Computed values

LAK on r2SCAN geometries gives an O atom (bonded to 4 In; 2.86 Å from the defect) at an O vacancy holding one H (charge -1; as H on metal; the missing O was bonded to 2 In, 1 Ga and 1 Zn; nearest metals Zn at 2.0 Å, Ga at 2.1 Å, In at 2.3 Å, In at 2.5 Å and In at 3.2 Å) in amorphous mixed oxide of indium, gallium and zinc in the atomic proportions 3:1:1 (remark: such values missed their lab check; a learned potential made the glass; it may ionize in a larger cell; metals trap two of the electrons, and in HSE06 such forms are almost never as stable as charge +1) a C_Q(¹⁷O) of 1.83 MHz. ωB97X-D3(BJ) predicts that an intermediate along the gas-phase ligand metathesis NbBr5 + Al(N(CH3)2)3 → Nb(N(CH3)2)Br4 + Al(N(CH3)2)2Br (on the singlet surface, new bonds made with the old ones still present) has a r(Nb–Br) of the scissile bond of 2.69 Å, a Nb–Br Mayer BO (bond cleaved in the reaction) of 0.71, a r(Al–N) of the scissile bond of 1.98 Å, an Al–N Mayer BO (bond cleaved in the reaction) of 0.55, a r_Nb–N (bond formed during the reaction) of 2.22 Å and a Mayer bond order for the niobium–nitrogen bond established in the course of the reaction of 0.59.